Computed values

alpha-GaN, pair made of Sn replacing Ga and the Ga vacancy (Sn(Ga)–V(Ga)), spin-polarized, total moment 1 μB at charge state -1 and 0 μB at charge state -2 | HISS | mass-weighted displacement ΔQ between the charge states (-1/-2): 1.69 amu^½ Å | largest displacement of an atom between the charge states (-1/-2): 0.11 Å
amorphous SiO2 with 4.1×10¹⁴ OH/cm², reaction Ru(tmm)(CO)3 → Ru(tmm)(CO)2* + CO (Ru(tmm)(CO)3 = tricarbonyl(trimethylenemethane)ruthenium) at a full inhibitor layer of 2,2,6,6-tetramethyl-3,5-heptanedione (enol) (bound by Hthd + OH* → C11H19O2* + H2O; 1.4 per nm²), less one molecule per cell,, 1.45 nm² supercell, gas pressure 10 Pa | transition-state theory on r2SCAN+rVV10 (remark: not checked against measurements; from a constrained structure, not a true saddle; one patch of a glass that a learned potential made; the constraint may raise the top; the slab has a lower form; with estimated vibrations) | log10 of the prefactor of the reaction from the adsorbed state in s⁻¹ (250 °C): 11.9 | log10 of the rate constant of the reaction from the adsorbed state in s⁻¹ (250 °C): -9.9
amorphous InGaZnO4 of low density (4.75 g/cm³), In atom (bonded to 5 O at 2.08 to 2.23 Å), defect-free, quenched sample 5 | r2SCAN with semicore states (remark: such values missed their lab check, which had only other elements; a learned potential made the glass) | quadrupole coupling C_Q of ¹¹⁵In: 368 MHz
non-crystalline In–Ga–Zn oxide with [In]:[Ga]:[Zn] = 3:1:1, In atom (bonded to 6 O; 3.61 Å from the defect) at interstitial H (charge -1; as H on metal; nearest metals In at 1.8 Å, Ga at 1.8 Å, In at 3.1 Å, Ga at 3.1 Å and In at 3.4 Å) | r2SCAN (remark: such values missed their lab check, which had only other elements; a learned potential made the glass; usually not the lowest form at this charge) | quadrupole coupling C_Q of ¹¹⁵In: -145 MHz | field-gradient asymmetry η: 0.34
gas-phase abstraction reaction of H atoms with Pt(CH3)2(CO)2 to give Pt(CH2)(CH3)(CO)2 and H2 | ωB97M-V//ωB97X-D3(BJ) | Eckart tunneling factor at the highest transition state (100 °C): 4.7 | Eckart tunneling factor at the highest transition state (200 °C): 2.6 | Eckart tunneling factor at the highest transition state (300 °C): 1.9 | Eckart tunneling factor at the highest transition state (400 °C): 1.6
RuHF4* → RuF4* + H* on the Al-terminated RuAl(100) surface | r2SCAN+rVV10//rev-vdW-DF2 (remark: the same calculation in rev-vdW-DF2 missed its lab check) | activation barrier from the adsorbed reactant: 0.46 eV
the reaction Ir(MeCp)(chd)* → Ir(cyclo[C(CH2)CHCHCHCH])(chd)* + H* on Ir(111) precovered with 7.4 O per nm², 1.61 nm² cell, chd: 1,3-cyclohexadiene | RPBE//rev-vdW-DF2 (remark: the barrier may be too high, as the path starts above the reactants' lowest state; any barrier to entering the layer is left out) | energy of the transition state relative to the gas-phase reactant: 1.75 eV
the aqueous cleavage of the Si-O bond of Si(OSiH3)(OH)2-OH (a cluster model of SiO2) by F⁻, 3 further explicit waters, etchant at 1 mol/L, associative path | ωB97M-V/SMD//B3LYP-D4 (remark: this method missed its lab check; the change with temperature is unreliable) | Gibbs energy barrier at 80 °C (largest rise from the reactants or any minimum reached first): 91.6 kJ/mol | log10 of the Eyring rate per bond in s⁻¹ (80 °C, 1 mol/L of etchant): -0.7
adsorption layer of CHC on the (210) facet of HfSi (silicon termination, cell edges b < c < a), in-plane cell area 1.07 nm² | r2SCAN+rVV10//rev-vdW-DF2 (remark: not checked against measurements; at best metastable in rev-vdW-DF2; a forced packing, past saturation) | mean formation energy per adsorbate (9.4 per nm², against CH4(g) and H2(g)): 4.10 eV
single Cu adatom on a 1-ML pseudomorphic Ti overlayer on Ta(110) | PBEsol (remark: the added element's arrangement is assumed) | distance to the nearest Ti atom (at the easiest hop's saddle): 2.44 Å | height above the clean surface's outermost atom (at the easiest hop's saddle): 1.89 Å | Bader charge (at the easiest hop's saddle): -0.72 e | magnitude of its Hirshfeld spin moment (at the easiest hop's saddle): 0.05 μB
single-layer CuInP2S6 with the CuInP2S6 structure, relaxed from a polar start, dipole pointing up | HSE06 on r2SCAN+rVV10 geometries (remark: not checked against measurements; another form is lower than the polar one) | out-of-plane 2D polarization (positive upward): 4.380 pC/m | electrostatic potential step (vacuum above minus below): 0.495 V
a-In-Zn-O (cation ratio In:Zn = 1:3), In atom (bonded to 6 O; 4.00 Å from the defect) at an O vacancy (charge 0; the missing O was bonded to 2 In and 2 Zn; nearest metals Zn at 1.6 Å, Zn at 1.8 Å, In at 1.9 Å, In at 2.8 Å and Zn at 2.9 Å) | HSE06 on r2SCAN geometries (remark: such values missed their lab check, which had only other elements; a learned potential made the glass) | quadrupole coupling C_Q of ¹¹⁵In: 258 MHz